Computed values

[HSE06 on r2SCAN geometries] a-In–Ga–Zn–O with cation ratio In:Ga:Zn = 2:2:1, O atom (bonded to 2 In and 1 Ga at 1.84 to 2.19 Å), sample 5, generated by quenching, no defect introduced (remark: such values missed their lab check; a learned potential made the glass): ¹⁷O quadrupolar coupling constant C_Q = -3.40 MHz
[B2GP-PLYP-D3(BJ)//ωB97X-D3(BJ)] gaseous MoH(CO)2, name: dicarbonylhydridomolybdenum (remark: not checked against measurements; a ground state's spin is unsure): adiabatic ionization energy (AIE) = 7.63 eV, adiabatic EA = 1.66 eV, first VDE of the corresponding monoanion = 2.86 eV
[HSE06] m-hafnium(IV) oxide, complex formed by the O vacancy and a Sn-on-Hf substitution, charge +1, spin 1/2, on the O site with 3 Hf at a mean 2.08 Å, about C1 symmetry, nucleus: O with 3 Hf at 2.12 to 2.23 Å and 1 Sn at 2.27 Å, 2.27 Å from the atom with the most spin (remark: this charge is never the stable one): site-projected net spin of p character (PAW sphere) = 0.033 electrons
[B2GP-PLYP-D3(BJ)//ωB97X-D3(BJ)] gas-phase dissociative electron attachment e⁻ + SnH3(SiMe3) → SnH3⁻ + SiMe3 (remark: not checked against measurements): 0 K thermochemical limit for the reaction = 1.17 eV
[r2SCAN] diamond cubic Si (Fd-3m), H migration by the interstitial mechanism, path: the lowest for long-range travel, charge +1 (remark: this method missed its lab check): activation volume for migration (positive when the barrier increases with pressure) = -5.2 Å3, minimum ∂E_m/∂ε_biax over orientations, (001) plane, tensile strain positive = 32 meV/%, strain derivative of the migration barrier for biaxial strain in the (001) plane (tensile positive), maximum over orientations = 44 meV/%, lowest (signed) strain coefficient of the migration energy among orientations, under uniaxial tension along [110] = 3 meV/%, (∂E_m/∂ε)_max over orientations, uniaxial stress along [110], tension positive = 27 meV/%
[r2SCAN-D4//PBE0-D3(BJ)] gas-phase reaction V(NMe2)4 + NH3 → V(NH2)(NMe2)3 + HNMe2 (remark: not checked against measurements; the barrier from the reactants' complex may be much higher): one-step activation enthalpy at 298 K relative to the separated reactants = 60.2 kJ/mol
[r2SCAN+rVV10] a free-standing (111) film of 5 cation layers cut from monoclinic (P21/c) Hf0.5Zr0.5O2, Hf and Zr in alternate planes, at -3% biaxial strain, bare (remark: this method missed its lab check): (d_1,2 − d_bulk)/d_bulk for cation planes numbered from the face with higher E_vac = 0.2 %, (d_2,3 − d_bulk)/d_bulk for cation planes numbered from the face with higher E_vac = 1.3 %, (d_3,4 − d_bulk)/d_bulk for cation planes numbered from the face with higher E_vac = 1.2 %, (d_4,5 − d_bulk)/d_bulk for cation planes numbered from the face with higher E_vac = 0.3 %
[a collision-limit estimate on r2SCAN-D4//PBE0-D3(BJ)] gas-phase reaction NbCl5(NHMe2) → NbCl5 + HNMe2 (remark: not checked against measurements): upper bound on log10(k∞/s⁻¹) at 200 °C = 6.7, upper bound on log10(k∞/s⁻¹) at 300 °C = 8.7, upper bound on log10(k∞/s⁻¹) at 400 °C = 10.2